Simulation summary

Si–Si cleavage through NH$_3$-assisted water attack on Si(SiH$_3$)$_2$(OH)-SiH$_3$ (a molecular model of silicon) in aqueous solution, explicit solvation by 3 further H2O, 1 mol dm⁻³ etchant, by an associative mechanism; ωB97M-V/SMD//B3LYP-D4 (remark: this method missed its lab check; rough, as its top isn't a saddle); activation free energy at 25 °C (largest rise from the reactants or any earlier minimum): 73.0 kJ mol⁻¹; log10 of the Eyring rate constant per bond (s⁻¹) at 25 °C and 1 M etchant: 0.0; log10 k$_{Eyring}$ (second order, per bond, k in L mol⁻¹ s⁻¹, dilute limit, 25 °C): 0.0
gaseous IrOI2, name: diiodooxoiridium; r²SCAN-D4//ωB97X-D3(BJ) (remark: not checked against measurements; probably a little low, as the bonds to iodine come out too short); vertical electron affinity (VEA): 2.36 eV; vertical detachment energy (VDE) of the anion: 3.05 eV